DFT results

Within DD-RSH-CAM, Mo on W's site in 2H-WS2 in P63/mmc is found to have a distance from the Mo atom to its nearest neighbour, S (charge 0) of 2.39 Å and a displacement of the Mo atom from the lattice site (charge 0) of 0.00 Å. Within r2SCAN+rVV10, a Mo substitutional on Cd in greenockite (CdS) is found to have a distance from the Mo atom to its nearest neighbour, S (charge +2) of 2.32 Å, a displacement of the Mo atom from the lattice site (charge +2) of 0.02 Å, a distance from the Mo atom to its nearest neighbour, S (charge +1) of 2.38 Å and a displacement of the Mo atom from the lattice site (charge +1) of 0.13 Å.